MnAgO2 [Cmcm, #63] / r2SCAN+U / electron effective mass me* along the c direction: 0.74 mₑ / electron effective mass along a: 0.79 mₑ / electron effective mass along b: 1.9 mₑ
NaGeSbO5 [C2/c, #15] / r2SCAN / effective electron mass along c*: 0.37 mₑ / electron effective mass along b: 0.37 mₑ / electron effective mass along a: 0.41 mₑ
SnK4SiSe6 [P1, #1] / r2SCAN+rVV10 / electron effective mass at 6° from the c axis: 0.81 mₑ / me* at 3° from [1−10]: 2.3 mₑ / me* at 16° from [110]: 2.6 mₑ
NpSc3Na4S8 [R-3m, #166] / r2SCAN / in-plane electron effective mass m*ab: 0.62 mₑ / electron effective mass me* along the c direction: 1.4 mₑ
Na4TiS4 [P-421c] / r2SCAN / in-plane electron effective mass m*ab: 2.3 mₑ / electron effective mass me* along the c direction: 4.5 mₑ
FrLiSO3·2H2O [Cm, #8] / r2SCAN / electron effective mass at 4° from the c axis: 0.49 mₑ / electron effective mass along b: 0.93 mₑ / CB effective mass me* at 4° from the a* direction: 4.0 mₑ
Eu2GdSbO6 [I4/m] / r2SCAN / in-plane electron effective mass m*ab: 0.44 mₑ / electron effective mass me* along the c direction: 0.43 mₑ
C2H6P2S6 [P2_1/c, #14] / r2SCAN+rVV10 / electron effective mass at 6° from the c axis: 1.0 mₑ / electron effective mass along b: 1.2 mₑ / CB effective mass me* at 6° from the a* direction: 2.5 mₑ
C19H13N [C2/c] / r2SCAN+rVV10 / me* (2° from [100]): 1.5 mₑ / effective mass of electrons at an angle of 2° to the normal of the ab plane: 8.1 mₑ
CaP4 [P2_1/c, #14] / r2SCAN / me* at 17° from [101]: 0.36 mₑ / electron effective mass along b: 1.6 mₑ / electron effective mass along [10−1]: 3.2 mₑ
PrHI2 [R3m] / r2SCAN+rVV10 / in-plane electron effective mass m*ab: 1.2 mₑ / electron effective mass me* along the c direction: 0.57 mₑ
Y3CBr5 [P-1, #2] / r2SCAN+rVV10 / me* (10° from [100]): 0.80 mₑ / me* at 8° from b: 3.2 mₑ / effective mass of electrons at an angle of 6° to the normal of the ab plane: 10 mₑ
Sr2TiSnO6 [C2/m] / r2SCAN / effective mass of electrons at an angle of 14° to the normal of the ab plane: 1.6 mₑ / conduction-band effective mass normal to that direction: 1.9 mₑ
GaI [I4/mmm] / r2SCAN+rVV10 / in-plane electron effective mass m*ab: 1.6 mₑ / electron effective mass me* along the c direction: 0.12 mₑ
TaInZn2N4 [Pmn2_1, #31] / r2SCAN / electron effective mass along a: 0.48 mₑ / electron effective mass me* along the c direction: 0.59 mₑ / electron effective mass along b: 0.61 mₑ
Ga2InAs3 [Cc, #9] / r2SCAN+rVV10 / effective mass of electrons at an angle of 33° to the normal of the ab plane: 0.045 mₑ / me* (33° from [100]): 0.046 mₑ / electron effective mass along b: 0.046 mₑ
CuNaCs4O2Se [P4/mmm, #123] / r2SCAN+rVV10 / in-plane electron effective mass m*ab: 0.55 mₑ / electron effective mass me* along the c direction: 0.35 mₑ
Ga2SrS4 [I422, #97] / r2SCAN / in-plane electron effective mass m*ab: 0.50 mₑ / electron effective mass me* along the c direction: 0.38 mₑ
HfNpCe2N6 [P2_1/c, #14] / r2SCAN / electron effective mass along b: 34 mₑ / CB effective mass me* at 15° from the a* direction: 49 mₑ
SrThP2S8 [P42/mbc] / r2SCAN+rVV10 / in-plane electron effective mass m*ab: 3.2 mₑ / electron effective mass me* along the c direction: 0.83 mₑ
Ta6LuCl18 [R-3, #148] / r2SCAN+rVV10 / in-plane electron effective mass m*ab: 38 mₑ / electron effective mass me* along the c direction: 9.8 mₑ
CrCdNaCl6 [P-31c, #163] / r2SCAN+U+rVV10 / in-plane electron effective mass m*ab: 21 mₑ / electron effective mass me* along the c direction: 12 mₑ
Sr3TeO4I2 [Amm2, #38] / r2SCAN / electron effective mass along b: 0.66 mₑ / electron effective mass along a: 0.67 mₑ / electron effective mass me* along the c direction: 24 mₑ
BaTi2P4O14 [C2/c, #15] / r2SCAN+U / electron effective mass me* along the c direction: 2.1 mₑ
HgNdCsTe3 [Cmcm, #63] / r2SCAN+rVV10 / electron effective mass along a: 0.22 mₑ / electron effective mass me* along the c direction: 0.32 mₑ / electron effective mass along b: 0.50 mₑ
Zr2ON2 [P1, #1] / r2SCAN / me* at 6° from [011]: 0.67 mₑ / me* at 2° from [110]: 0.75 mₑ / me* at 6° from [101]: 0.82 mₑ
RhSmBa3O6 [R-3c, #167] / r2SCAN / in-plane electron effective mass m*ab: 3.6 mₑ / electron effective mass me* along the c direction: 1.4 mₑ
CaMnTiP3O12 [Cc, #9] / r2SCAN+U / effective electron mass along a*: 0.78 mₑ / electron effective mass me* along the c direction: 2.0 mₑ / electron effective mass along b: 2.0 mₑ
KSbI4 [C2/m, #12] / r2SCAN+rVV10 / electron effective mass along b: 0.25 mₑ / me* at 3° from [10−1]: 8.0 mₑ / me* at 24° from [101]: 14 mₑ
K2In2Te3 [C2/m] / r2SCAN+rVV10 / electron effective mass along b: 0.21 mₑ / electron effective mass along a: 0.21 mₑ / effective electron mass along c*: 0.47 mₑ
PtNa2H2F8 [C2/m, #12] / r2SCAN / electron effective mass along b: 5.9 mₑ / effective mass of electrons at an angle of 5° to the normal of the ab plane: 7.3 mₑ / me* (5° from [100]): 10 mₑ
GaFeLa2O6 [P2_1/c, #14] / r2SCAN+U / effective mass of electrons at an angle of 3° to the normal of the ab plane: 7.5 mₑ / electron effective mass along b: 14 mₑ / me* (3° from [100]): 14 mₑ